Simulation summary

## ScHf₂Al₃ (Imma, orthorhombic)
r2SCAN results
average Bader volume per Sc atom: 12.4 Å3
average Bader volume per Hf atom: 18.4 Å3
average Bader volume per Al atom: 21.2 Å3

## CaPt₂InGe (P4/nmm, tetragonal)
r2SCAN results
average Bader volume per Ca atom: 13.9 Å3
average Bader volume per Pt atom: 25.7 Å3
average Bader volume per In atom: 19.6 Å3
average Bader volume per Ge atom: 15.9 Å3

## C6H12CaCoO12 (C2/c)
r2SCAN+U+rVV10 results
average Bader volume per Ca atom: 11.5 Å3
average Bader volume per Co atom: 9.2 Å3
average Bader volume per H atom: 3.0 Å3
average Bader volume per C atom: 6.3 Å3
average Bader volume per O atom: 15.8 Å3

## NbNiAl (Amm2, orthorhombic)
r2SCAN results
average Bader volume per Nb atom: 16.0 Å3
average Bader volume per Ni atom: 16.7 Å3
average Bader volume per Al atom: 9.6 Å3